Compound  Space group  Functional  Remark  Result
orthorhombic SrPdSb  Cmcm, orthorhombic  r2SCAN  doubtful  density of states within about 0.4 eV of the Fermi energy 0.621 states/eV per atom
orthorhombic MgPt$_{2}$Zn$_{3}$  Cmmm, orthorhombic  r2SCAN  -  density of states within about 0.4 eV of the Fermi energy 0.300 states/eV per atom
tetragonal Ba$_{10}$LaMg  I4/mmm, tetragonal  r2SCAN  -  density of states within about 0.4 eV of the Fermi energy 1.513 states/eV per atom; isotropic shear modulus μ (Hill approximation) 4.75 GPa; Young's modulus E in the Hill approximation 12.09 GPa; C11 19.82 GPa; C12 2.18 GPa; C13 7.92 GPa
monoclinic SrMgAg$_{2}$In$_{2}$  C2/m, monoclinic  WC  -  density of states within about 0.4 eV of the Fermi energy 0.412 states/eV per atom
tetragonal Hf$_{5}$TiFe$_{4}$Ni$_{2}$  I4/mmm, tetragonal  AM05  -  density of states within about 0.4 eV of the Fermi energy 0.783 states/eV per atom
monoclinic Mg$_{3}$Ta$_{2}$NbN$_{6}$  C2/m, monoclinic  rev-vdW-DF2  -  density of states within about 0.4 eV of the Fermi energy 0.316 states/eV per atom
tetragonal Co$_{3}$CuAl$_{2}$  P4mm, tetragonal  HSE06  doubtful: the cell isn't fully relaxed  density of states within about 0.4 eV of the Fermi energy 0.288 states/eV per atom; spin polarization around the Fermi energy -27.66 %; maximum spin magnetic moment on a single atom 1.865 μB
Fe6Al3VSi2  Cmmm  PBEsol  -  density of states within about 0.4 eV of the Fermi energy 0.743 states/eV per atom; isotropic shear modulus μ (Hill approximation) 139.4 GPa; Young's modulus E in the Hill approximation 347.7 GPa; highest phonon frequency at q = 0 for the cell used in the calculation 400.4 cm⁻¹; ΔH$_{mix}$ relative to Fe$_{2}$AlSi (P4/mmm) and Fe$_{2}$AlV (P4/mmm) -36.62 meV/atom; ν$_{VRH}$ 0.248